* Mn5Ge3 in P63/mcm: r2SCAN+rVV10 volume 13.8 Å^3/atom
* Ba₄Ag₃In in Pmm2, orthorhombic: r²SCAN magnetization M 0.00 μ_B/atom
* Cd₃BeS₄ in I4̄2m, tetragonal: r2SCAN+rVV10 elongation of the equilibrium crystal shape 1, degree of flatness of the equilibrium particle shape 1.04, proportion of the equilibrium particle surface occupied by the dominant facet type 69 %, average surface energy of the equilibrium crystal shape 0.617 J m⁻², formation energy of a 5-nanometer particle -0.766 eV/atom, equilibrium crystal shape (ECS) sphericity Ψ 0.90
* DyCuSi in P63/mmc, (10-12) surface: r²SCAN adsorption energy of intact NH₃ (r²SCAN) -1.12 eV
* Ti₂V₂C₃ in R3̄m, rhombohedral: r²SCAN ρ_calc 5.30 g/cm³, E_coh 6.74 eV/atom, DOS at the Fermi level 0.269 per eV per atom
* Ag(NO₃)₂ in C2/c, monoclinic: r2SCAN+D4 calculated band gap E_g 0.29 eV
* Zr5N2 in C2/c, (331) surface: r2SCAN+rVV10 specific surface energy 2.31 J m⁻²
* antiperovskite Ti₃TlN, neutral nitrogen vacancy defect (VN): r²SCAN total magnetic moment change ΔM upon vacancy formation 0.32 Bohr magnetons
* (101̄) Sn₄SI₆ surface in C2/m, monoclinic: r2SCAN+rVV10 ionization potential (IP) 5.65 eV
* Mg₂InN in P6₃/mmc, hexagonal, neutral indium vacancy defect (VIn): r²SCAN total magnetic moment change ΔM upon vacancy formation 0.00 Bohr magnetons
* HgBeTe₂ in I4̄2d, tetragonal: r2SCAN+rVV10 effective static dielectric constant seen by a point charge 14.7
* Ag2MgSiTe4 in I-4: r²SCAN volume 31.2 Å^3/atom
* (111̄) Mg₁₇Al₁₁Si surface in Cm, monoclinic: r²SCAN (remark: on the Mg2AlSi side of (11−1), N next to Mg, H to Mg and Si) r²SCAN barrier height ΔE‡ for dissociating adsorbed NH₃ 1.23 eV, NH₃ dissociation barrier starting from the gas-phase molecule at the r2SCAN level 0.26 eV, r2SCAN transition-state energy for NH₃ dissociation 0.263 eV
* Ca₂Cl₃F in Ibam, orthorhombic: r2SCAN+rVV10 magnetization M 0.00 μ_B/atom
* PrIrSn2 in Immm, (101) surface: r²SCAN specific surface energy 1.14 J m⁻²
* Pt₃₁IrS₃₂ in Immm, orthorhombic: r²SCAN ΔE_f -0.53 eV/atom
* AgCuAl2Te4 in I-4: HSEsol calculated band gap E_g 2.13 eV
* ZnIn₂SnSb₄ in I4̄2m, tetragonal, hydrogen interstitial (Hᵢ): a hydrogen-like model (on r2SCAN's band mass) (remark: a hydrogen-like estimate) depth of the donor charge transition level from the CBM 0.00 eV, min(E_T − E_V, E_C − E_T) for the deepest defect level 0.00 eV
* alacranite (As₈S₉), gap: G0W0, wavelength: 589, thickness: 500: r2SCAN+rVV10 calculated Kane parameter E_p for the transition across the lowest direct bandgap 0.00 eV
* Zr₂TiN₂ in C2/m, monoclinic: r2SCAN+rVV10 volume 13.4 Å^3/atom
* (310) Ba₅O₄ surface in I4/m, tetragonal: r²SCAN WF 2.28 eV
* Tl₂GeS₃ in P1̄, triclinic: HSE calculated band gap E_g 2.39 eV [measured: band gap = 2.3 eV]
* NdPdP in P6₃/mmc, hexagonal, temperature: 1200: PET-OMat, by classical dynamics mean linear thermal expansion coefficient from 300 to 1200 K by molecular dynamics with a universal interatomic potential 14.0 ×10⁻⁶ K⁻¹
* AcMgGa₂ in Pnma, orthorhombic: r²SCAN ΔE_f -0.57 eV/atom
* Cd₂SnGeN₄ in Pmn2₁, orthorhombic: HSE ΔE_f 0.16 eV/atom
* (001) GdCo₂Ni₂B surface in Cmm2, orthorhombic: r²SCAN adsorption energy of CH₃ calculated with the r²SCAN functional -0.09 eV
* MgZrN₂ in P3m1, trigonal: r²SCAN volume 12.7 Å^3/atom
* Nd₃HoO₆ in R3̄, rhombohedral: HSE volume 16.5 Å^3/atom
* TbPd₅Sb in P4/mmm, tetragonal: r²SCAN volume 18.0 Å^3/atom
* (112) YPdAg₂ surface in I4/mmm, tetragonal: r²SCAN specific surface energy 1.14 J m⁻²
* Mg₃NF₃ in Pm3̄m, cubic: HSE calculated band gap E_g 5.41 eV
* WRu₃ in P6₃/mmc, hexagonal: the RPA on formation and cohesion (on r2SCAN's orbitals) RPA-calculated E_form -0.06 eV/atom, RPA cohesive energy 7.10 eV/atom